Calculated properties

Zr6HgZn in Pm-3
functional: PET-OMat-S (machine-learned potential)
remark: without LO-TO splitting
ω_max(Γ): 236 1/cm

UFe2P2 in P4/nmm, +0.5% biaxial strain in the (001) plane
functional: DFT-PBEsol
remark: without LO-TO splitting
ω_max(Γ): 465 1/cm

orthorhombic Pt6Ni5Si in Cmmm
functional: PET-OMat-S (machine-learned potential)
remark: without LO-TO splitting
ω_max(Γ): 276 1/cm

B2 AuY in Pm-3m
functional: PET-OMat-S (machine-learned potential)
remark: without LO-TO splitting
ω_max(Γ): 95 1/cm

UAl3 in Pm-3m, +1.5% uniaxial strain along [001]
functional: DFT-HSE06
remark: not the ground state; doubtful; without LO-TO splitting
ω_max(Γ): 265 1/cm

tetragonal MgTaIr2 in P4/mmm
functional: PBEsol+SOC
remark: without LO-TO splitting
ω_max(Γ): 350 1/cm

triclinic C6H22Br4N2Sn in P-1
functional: PET-MAD-S 1.6+D3(BJ) (machine-learned potential)
remark: without LO-TO splitting
ω_max(Γ): 3175 1/cm

monoclinic Zn2HfZrN4 in P2/m
functional: DFT-PBEsol
remark: without LO-TO splitting
ω_max(Γ): 638 1/cm